DFT results

P4/nmm LiOH(001) on R-3m RbLaO2(10-14); r2SCAN+rVV10; separation work 0.601 J m⁻²; shortest distance across the interface 1.57 Å; interfacial dipole shift -1.16 eV
CuSe2(101) deposited on PbF4(001); r2SCAN+rVV10 (remark: this method failed a lab check: work of separation); separation work 0.860 J m⁻²